First-principles data

| compound | system | method | remark | initial-state ΔBE(Zn 1s) vs. the Zn mean in the defect-free film [eV] | change in the atom's initial-state Zn 1s binding energy on introducing the defect [eV] |
|---|---|---|---|---|---|
| a-GaZnO (Ga:Zn = 1:2) | Zn atom (bonded to 4 O; 3.26 Å from the defect) at an O vacancy holding one H (charge +1; as H on metal; the missing O was bonded to 1 Ga and 2 Zn; nearest metals Ga at 1.8 Å, Zn at 1.9 Å, Zn at 2.4 Å, Zn at 3.3 Å and Zn at 3.4 Å) | r²SCAN | not checked against measurements; a learned potential made the glass; without the cell's charged background, about 0.2 eV higher per unit of positive charge; with the core hole its sign may differ | -0.08 | 0.14 |
| amorphous mixed oxide of indium, gallium and zinc in the atomic proportions 1:4:1 | Zn atom (bonded to 4 O; 3.08 Å from the defect) at interstitial H (charge +1; as a hydroxyl; nearest metals Ga at 2.3 Å, In at 2.5 Å, In at 2.5 Å, Ga at 2.6 Å and Ga at 2.8 Å) | r²SCAN | not checked against measurements; a learned potential made the glass; without the cell's charged background, about 0.2 eV higher per unit of positive charge; with the core hole its sign may differ | 0.07 | 0.19 |
| amorphous Ga-Zn oxide (Ga:Zn = 1:1) | Zn atom (neighbours O at 1.93, 1.95, 1.95 and 2.06 Å; nearest metal Ga at 2.88 Å; 2.94 Å from the defect) at interstitial H (charge +1; as a hydroxyl; nearest metals Ga at 2.4 Å, Zn at 2.6 Å, Zn at 2.9 Å, Ga at 3.2 Å and Zn at 3.2 Å) | r²SCAN | not checked against measurements; a learned potential made the glass; includes a lasting rearrangement of the glass; without the cell's charged background, about 0.2 eV higher per unit of positive charge; with the core hole its sign may differ | 0.20 | -0.43 |
| amorphous Ga-Zn oxide (Ga:Zn = 2:1) | Zn atom (bonded to 4 O; 2.28 Å from the defect) at interstitial H (charge +1; as a hydroxyl; nearest metals Zn at 2.3 Å, Ga at 2.4 Å, Zn at 2.8 Å, Ga at 3.0 Å and Ga at 3.1 Å) | r²SCAN | not checked against measurements; a learned potential made the glass; without the cell's charged background, about 0.2 eV higher per unit of positive charge; with the core hole its sign may differ | 0.36 | 0.23 |
| a-InZnO (In:Zn = 1:5) | Zn atom (bonded to 3 O; 3.90 Å from the defect) at interstitial H (charge +1; as a hydroxyl; nearest metals Zn at 2.2 Å, Zn at 2.4 Å, Zn at 2.4 Å, Zn at 2.7 Å and In at 2.7 Å) | r²SCAN | not checked against measurements; a learned potential made the glass; includes a lasting rearrangement of the glass; without the cell's charged background, about 0.2 eV higher per unit of positive charge; with the core hole its sign may differ | 0.67 | 0.22 |
| amorphous In-Ga-Zn oxide (In:Ga:Zn = 1:3:6) | Zn atom (bonded to 4 O; 2.49 Å from the defect) at interstitial H (charge -1; as a hydroxyl; nearest metals Zn at 2.5 Å, Zn at 2.6 Å, In at 2.7 Å, In at 2.8 Å and In at 3.1 Å) | r²SCAN | not checked against measurements; a learned potential made the glass; metals trap two of the electrons, and in HSE06 such forms are almost never as stable as charge +1; without the cell's charged background, about 0.2 eV higher per unit of positive charge; with the core hole its sign may differ | 0.18 | -0.16 |
| amorphous In-Ga-Zn oxide (In:Ga:Zn = 2:3:1) | Zn atom (bonded to 4 O; 3.60 Å from the defect) at an O vacancy (charge 0; the missing O was bonded to 3 In; nearest metals In at 1.8 Å, In at 2.0 Å, In at 2.5 Å, Zn at 3.4 Å and Ga at 3.5 Å) | r²SCAN | not checked against measurements; a learned potential made the glass; with the core hole its sign may differ | 0.07 | 0.04 |
| a-InZnO (In:Zn = 2:1) | Zn atom (bonded to 4 O; 3.10 Å from the defect) at interstitial H (charge -1; as H on metal; nearest metals In at 1.8 Å, In at 2.1 Å, In at 2.4 Å, Zn at 3.0 Å and Zn at 3.1 Å) | r²SCAN | not checked against measurements; a learned potential made the glass; usually not the lowest form at this charge; without the cell's charged background, about 0.2 eV higher per unit of positive charge; with the core hole its sign may differ | 0.15 | -0.13 |
| a-InZnO (In:Zn = 1:1) | Zn atom (neighbours O at 1.98, 1.99 and 2.08 Å; H at 1.62 Å; nearest metal Zn at 2.73 Å; 1.62 Å from the defect) at an O vacancy holding two H (charge 0; as two H on metals; the missing O was bonded to 2 In and 2 Zn; nearest metals Zn at 2.0 Å, In at 2.1 Å, Zn at 2.5 Å, In at 2.7 Å and In at 3.4 Å) | r²SCAN | not checked against measurements; a learned potential made the glass; the structure isn't a minimum in HSE06; with the core hole its sign may differ | 0.51 | 0.49 |
| amorphous mixed oxide of indium, gallium and zinc in the atomic proportions 1:1:2 | Zn atom (bonded to 4 O; 3.42 Å from the defect) at interstitial H (charge -1; as H on metal; nearest metals Zn at 1.7 Å, Ga at 1.7 Å, Zn at 2.6 Å, Ga at 3.2 Å and In at 3.3 Å) | r²SCAN | not checked against measurements; a learned potential made the glass; usually not the lowest form at this charge; includes a lasting rearrangement of the glass; without the cell's charged background, about 0.2 eV higher per unit of positive charge; with the core hole its sign may differ | -0.52 | -0.08 |
| amorphous mixed oxide of indium, gallium and zinc in the atomic proportions 1:1:4 | Zn atom (bonded to 5 O; to 4 O without the defect; 2.46 Å from the defect) at interstitial H (charge -1; as a hydroxyl; nearest metals Zn at 2.5 Å, Zn at 2.5 Å, In at 2.7 Å, Zn at 2.7 Å and Zn at 2.8 Å) | r²SCAN | not checked against measurements; a learned potential made the glass; metals trap two of the electrons, and in HSE06 such forms are almost never as stable as charge +1; includes a lasting rearrangement of the glass; without the cell's charged background, about 0.2 eV higher per unit of positive charge; with the core hole its sign may differ | -0.63 | -0.60 |
| amorphous mixed oxide of indium, gallium and zinc in the atomic proportions 1:2:1 | Zn atom (with a share of the trapped electrons; neighbours O at 1.94, 2.01 and 2.02 Å; nearest metal Ga at 2.44 Å; 1.58 Å from the defect) at an O vacancy holding one H (charge -1; as H on metal; the missing O was bonded to 2 In and 1 Ga; nearest metals Zn at 1.6 Å, Ga at 1.7 Å, In at 2.3 Å, In at 2.5 Å and In at 3.7 Å) | r²SCAN | not checked against measurements; a learned potential made the glass; metals trap two of the electrons, and in HSE06 such forms are almost never as stable as charge +1; without the cell's charged background, about 0.2 eV higher per unit of positive charge; with the core hole its sign may differ | 0.35 | 0.41 |
| a-GaZnO (Ga:Zn = 1:5) | Zn atom (bonded to 5 O; to 4 O without the defect; 3.72 Å from the defect) at an O vacancy (charge +2; the missing O was bonded to 4 Zn; nearest metals Zn at 1.6 Å, Zn at 1.9 Å, Zn at 2.2 Å, Zn at 2.5 Å and Zn at 3.1 Å) | r²SCAN | not checked against measurements; a learned potential made the glass; includes a lasting rearrangement of the glass; without the cell's charged background, about 0.2 eV higher per unit of positive charge; with the core hole its sign may differ | -0.31 | 0.11 |
| amorphous In-Zn oxide (In:Zn = 5:1) | Zn atom (bonded to 4 O; 3.82 Å from the defect) at interstitial H (charge -1; as H on metal; nearest metals Zn at 1.7 Å, In at 1.9 Å, In at 2.3 Å, In at 3.1 Å and In at 3.4 Å) | r²SCAN | not checked against measurements; a learned potential made the glass; usually not the lowest form at this charge; without the cell's charged background, about 0.2 eV higher per unit of positive charge; with the core hole its sign may differ | -0.35 | 0.09 |
| amorphous In-Ga-Zn oxide (In:Ga:Zn = 10:1:1) | Zn atom (bonded to 5 O; to 4 O without the defect; 2.49 Å from the defect) at interstitial H (charge +1; as a hydroxyl; nearest metals Zn at 2.5 Å, In at 2.7 Å, In at 2.8 Å, In at 2.8 Å and In at 3.4 Å) | r²SCAN | not checked against measurements; a learned potential made the glass; without the cell's charged background, about 0.2 eV higher per unit of positive charge; with the core hole its sign may differ | 0.34 | 0.28 |
| amorphous mixed oxide of indium, gallium and zinc in the atomic proportions 4:1:1 | Zn atom (neighbours O at 1.93, 1.98, 2.00 and 2.40 Å; H at 1.69 Å; nearest metal Ga at 2.92 Å; 1.69 Å from the defect) at interstitial H (charge -1; as H on metal; nearest metals Zn at 1.7 Å, In at 1.8 Å, Ga at 2.8 Å, In at 3.3 Å and In at 3.4 Å) | r²SCAN | not checked against measurements; a learned potential made the glass; usually not the lowest form at this charge; without the cell's charged background, about 0.2 eV higher per unit of positive charge; with the core hole its sign may differ | 0.69 | 0.49 |
| amorphous mixed oxide of indium, gallium and zinc in the atomic proportions 2:1:3 | Zn atom (bonded to 5 O; to 4 O without the defect; 2.49 Å from the defect) at interstitial H (charge -1; as a hydroxyl; nearest metals Zn at 2.5 Å, Zn at 2.5 Å, In at 2.7 Å, Ga at 2.7 Å and Zn at 3.2 Å) | r²SCAN | not checked against measurements; a learned potential made the glass; it may ionize in a larger cell; metals trap two of the electrons, and in HSE06 such forms are almost never as stable as charge +1; without the cell's charged background, about 0.2 eV higher per unit of positive charge; with the core hole its sign may differ | -0.36 | -0.07 |
| amorphous mixed oxide of indium, gallium and zinc in the atomic proportions 2:1:2 | Zn atom (with a share of the trapped electrons; neighbours O at 1.94, 2.04 and 2.06 Å; nearest metal Zn at 2.44 Å; 4.71 Å from the defect) at interstitial H (charge -1; as a hydroxyl; nearest metals Zn at 2.6 Å, In at 2.6 Å, In at 2.9 Å, In at 2.9 Å and In at 3.0 Å) | r²SCAN | not checked against measurements; a learned potential made the glass; it may ionize in a larger cell; metals trap two of the electrons, and in HSE06 such forms are almost never as stable as charge +1; without the cell's charged background, about 0.2 eV higher per unit of positive charge; with the core hole its sign may differ | 0.64 | 0.39 |
| a-InZnO (In:Zn = 1:2) | Zn atom (bonded to 4 O; 3.41 Å from the defect) at interstitial H (charge -1; as H on metal; nearest metals Zn at 1.9 Å, In at 1.9 Å, Zn at 1.9 Å, Zn at 3.2 Å and Zn at 3.2 Å) | r²SCAN | not checked against measurements; a learned potential made the glass; usually not the lowest form at this charge; includes a lasting rearrangement of the glass; without the cell's charged background, about 0.2 eV higher per unit of positive charge; with the core hole its sign may differ | -0.29 | -0.17 |
| amorphous InGaZnO₄ quenched at 3 K/ps | Zn atom (bonded to 5 O and 1 H; to 4 O without the defect; 2.05 Å from the defect) at an O vacancy holding two H (charge 0; as two H on metals; the missing O was bonded to 2 In and 2 Zn; nearest metals In at 2.0 Å, Zn at 2.0 Å, Zn at 2.2 Å, In at 2.7 Å and Ga at 3.3 Å) | r²SCAN | not checked against measurements; a learned potential made the glass; with the core hole its sign may differ | 0.07 | 0.12 |
| a-GaZnO (Ga:Zn = 5:1) | Zn atom (bonded to 4 O; 3.28 Å from the defect) at an O vacancy holding one H (charge +1; as H on metal; the missing O was bonded to 3 Ga; nearest metals Ga at 1.6 Å, Ga at 2.0 Å, Ga at 3.0 Å, Ga at 3.1 Å and Zn at 3.3 Å) | r²SCAN | not checked against measurements; a learned potential made the glass; includes a lasting rearrangement of the glass; without the cell's charged background, about 0.2 eV higher per unit of positive charge; with the core hole its sign may differ | 0.55 | 0.65 |
| amorphous mixed oxide of indium, gallium and zinc in the atomic proportions 5:1:6 | Zn atom (bonded to 4 O; to 5 O without the defect; 2.46 Å from the defect) at an O vacancy (charge +2; the missing O was bonded to 2 In and 2 Zn; nearest metals In at 2.2 Å, Zn at 2.5 Å, Zn at 2.5 Å, Zn at 2.9 Å and Zn at 3.2 Å) | r²SCAN | not checked against measurements; a learned potential made the glass; includes a lasting rearrangement of the glass; without the cell's charged background, about 0.2 eV higher per unit of positive charge; with the core hole its sign may differ | -0.02 | 0.35 |
| amorphous mixed oxide of indium, gallium and zinc in the atomic proportions 4:2:3 | Zn atom (bonded to 4 O; 3.85 Å from the defect) at an O vacancy (charge 0; the missing O was bonded to 1 In, 1 Ga and 1 Zn; nearest metals Ga at 1.7 Å, Zn at 1.9 Å, In at 2.4 Å, Zn at 3.0 Å and Zn at 3.5 Å) | r²SCAN | not checked against measurements; a learned potential made the glass; with the core hole its sign may differ | 0.11 | 0.02 |
| amorphous In-Ga-Zn oxide (In:Ga:Zn = 3:2:1) | Zn atom (bonded to 3 O and 1 H; to 4 O without the defect; 1.69 Å from the defect) at interstitial H (charge -1; as H on metal; nearest metals Ga at 1.7 Å, Zn at 1.7 Å, Ga at 2.4 Å, In at 2.9 Å and In at 2.9 Å) | r²SCAN | not checked against measurements; a learned potential made the glass; usually not the lowest form at this charge; without the cell's charged background, about 0.2 eV higher per unit of positive charge; with the core hole its sign may differ | 0.38 | 0.18 |